First-principles data

## TaN (tantalum nitride) (No. 189), copper diffusing interstitially
r2SCAN meta-GGA results
remark: not checked against measurements; may not be converged with the cell's size
solution energy at the highest saddle (against bulk Cu): 9.25 eV

## Y–Gd co-doped polar o-phase ZrO2 (Pca2_1) with Y on 3.12% and Gd on 3.12% of cation sites, compensated by vacancies on 1.56% of O sites, stress-free, one quasi-random Zr30YGdO63 cell
HSE06 on r2SCAN+rVV10 geometries results
remark: not checked against measurements; 4f levels left out
calculated band gap (counting any defect levels): 4.8 eV